Compound, Case, Theory, Remark, Result
TiCl₄-adsorbed fluorinated α-Al₂O₃(11̄02) slab with 8.2 terminal and 8.2 bridging F per nm², "coverage 0.82 per nm², intact", HSE06-D3//r2SCAN+rVV10, "not checked against measurements; the surface is metastable, as it has a lower form; at best metastable, as a reacted form is lower in r2SCAN+rVV10; a bond of the surface opens", adsorption energy (negative if bound) -1.72 eV
"HCl adsorbed on Ru(0001), with a full layer of H in fcc hollows", "coverage 0.99 per nm², intact", r2SCAN+rVV10, not checked against measurements, adsorption energy (negative if bound) -0.18 eV
PF₃ adsorbed on Si-terminated MnP-type RhSi(011) (axes b < a < c), -, r2SCAN+rVV10//rev-vdW-DF2, the same calculation in rev-vdW-DF2 missed its lab check, "adsorption energy (negative if bound) -1.45 eV; formation energy (against HF(g), PH3(g) and H2(g)) -2.85 eV"
CH2NH adsorbed on Si/Ti-terminated Ti5Si3(0001), -, r2SCAN+rVV10//rev-vdW-DF2, "the same calculation in rev-vdW-DF2 missed its lab check; run without spin, with rev-vdW-DF2's change with spin added; the program warned about an electronic state", "adsorption energy (negative if bound) -3.00 eV; formation energy (against CH4(g), NH3(g) and H2(g)) -0.32 eV"
"O₂ on bare, buckled-dimer Si₀.₅Ge₀.₅(100) with p(2×2) periodicity", "coverage 0.82 per nm², intact", rev-vdW-DF2//r2SCAN+rVV10, "the same calculation in r2SCAN+rVV10 missed its lab check; one random arrangement of the alloy; at best metastable, as a reacted form is lower in r2SCAN+rVV10", adsorption energy (negative if bound) -2.28 eV
"Zr(NMe2)4 adsorbed on Si(111), with one H on each top Si atom", "coverage 0.87 per nm², intact", r2SCAN+rVV10, not checked against measurements, adsorption energy (negative if bound) -0.59 eV
"Si(OEt)4 adsorbed on chlorinated monoclinic HfO2(-111), with 2.3 terminal Cl and 6.9 bridging Cl per nm²", "coverage 0.76 per nm², intact", rev-vdW-DF2//r2SCAN+rVV10, not checked against measurements, adsorption energy (negative if bound) -0.65 eV
atomic F adsorbed on Mo(321) precovered with 16.2 Si per nm², 1.11 nm² cell, optB88-vdW//rev-vdW-DF2, the same calculation in rev-vdW-DF2 missed its lab check on clean surfaces; the surface itself rearranges, adsorption energy (negative if bound) -5.38 eV; change in adsorption energy from the clean surface (positive if weaker) 0.42 eV
CO* on Co/Si-terminated CoSi(100) precovered with 9.4 SiCl/nm², 1.17 nm² cell, rev-vdW-DF2, "this method missed its lab check on clean surfaces; the layer rearranges into a higher form than its reference, and a lower one may exist", adsorption energy (negative if bound) -0.43 eV; change in adsorption energy from the clean surface (positive if weaker) 1.66 eV
Al(C2H5)2(EtCp) adsorbed on Al/Co-terminated CoAl(110), -, rev-vdW-DF2, this method missed its lab check, "adsorption energy (negative if bound) -3.08 eV; formation energy (against Al(s), CH4(g) and H2(g)) 6.65 eV"
CH2CHCHCH2 adsorbed on Rh(211), -, r2SCAN+rVV10//rev-vdW-DF2, the same calculation in rev-vdW-DF2 missed its lab check; the slab's lower magnetic state isn't used, adsorption energy (negative if bound) -3.29 eV; formation energy (against CH4(g) and H2(g)) 2.05 eV
MoBr₄ adspecies on the Si termination of Mo₃Si(110), -, RPBE//rev-vdW-DF2, the same calculation in rev-vdW-DF2 missed its lab check, "adsorption energy (negative if bound) -1.73 eV; formation energy (against Mo(s), HBr(g) and H2(g)) -2.77 eV"
CH3CHO adsorbed on W(110), -, r2SCAN+rVV10//rev-vdW-DF2, the same calculation in rev-vdW-DF2 missed its lab check, "adsorption energy (negative if bound) -2.58 eV; formation energy (against CH4(g), H2O(g) and H2(g)) 0.29 eV"
"C2H4 adsorbed on AlN(0001), with NH2 on three in four of the top Al atoms and NH3 on the rest", "coverage 1.00 per nm², intact", r2SCAN+rVV10, not checked against measurements; the slab has an unscreened polarization field, adsorption energy (negative if bound) -0.23 eV
Hf(NMe2)4 adsorbed on β-Si3N4(0001) with 6.0 OH and 6.0 NH per nm², "coverage 0.67 per nm², intact", r2SCAN+rVV10, "not checked against measurements; the surface is metastable, as it has a lower form; at best metastable, as a reacted form is lower in r2SCAN+rVV10", adsorption energy (negative if bound) -1.04 eV
"EtOH adsorbed on Ge(100)-(2×1), with one OH and one H on each dimer, and every OH on the same side of the row", "coverage 0.78 per nm², intact", ωB97M-V//r2SCAN+rVV10, not checked against measurements, adsorption energy (negative if bound) -0.78 eV
hydroxylated bixbyite Y₂O₃(111) (3.1 bridging OH per nm²) with adsorbed W(CO)₆, "coverage 0.52 per nm², intact", r2SCAN+rVV10, not checked against measurements, adsorption energy (negative if bound) -1.63 eV
HCl on amorphous SiO₂ with 2.1 trimethylsiloxy (OSiMe3) and 2.1 OH groups per nm², "coverage 0.69 per nm², intact", RPBE-D3//r2SCAN+rVV10, "not checked against measurements; one small patch, and a learned potential made the glass; the surface is metastable, as it has a lower form", adsorption energy (negative if bound) -0.37 eV
CH₃CH₂CH₃ adsorbed on the Al-terminated (110) surface of γ-TiAl, -, RPBE//rev-vdW-DF2, the same calculation in rev-vdW-DF2 missed its lab check, adsorption energy (negative if bound) 0.10 eV; formation energy (against CH4(g) and H2(g)) 1.71 eV
AlCl₃* on diamond(100)-2×1 with singly H-terminated dimer atoms, "coverage 0.99 per nm², intact", RPA+rSE@PBEsol//r2SCAN+rVV10, "not checked against measurements; counts from the monomer, though the vapour can be largely dimers", adsorption energy (negative if bound) -0.43 eV
trimethyl gallium adsorbed on the bare (110) facet of InP, "coverage 0.68 per nm², intact", ωB97M-V//r2SCAN+rVV10, "the same calculation in r2SCAN+rVV10 missed its lab check; at best metastable, as a reacted form is lower in r2SCAN+rVV10", adsorption energy (negative if bound) -1.19 eV
Si₃H₈ on the Ni/Si-terminated NiSi(010) surface (b < a < c setting), -, optB88-vdW//rev-vdW-DF2, "the same calculation in rev-vdW-DF2 missed its lab check; an adsorbate has partly split; some starts fell apart, so it may be short-lived", adsorption energy (negative if bound) -1.52 eV; formation energy (against SiH4(g) and H2(g)) -1.33 eV
"AlMe2Cl adsorbed on GaN(0001), with H on three in four of the top Ga atoms", "coverage 0.95 per nm², intact", RPBE-D3//r2SCAN+rVV10, "not checked against measurements; the slab has an unscreened polarization field; counts from the monomer, though the vapour can be largely dimers; a bond of the surface opens", adsorption energy (negative if bound) -1.47 eV
BuNH2 adsorbed on bare Co(0001), "coverage 1.19 per nm², intact", rev-vdW-DF2, the same calculation in r2SCAN+rVV10 missed its lab check, adsorption energy (negative if bound) -1.29 eV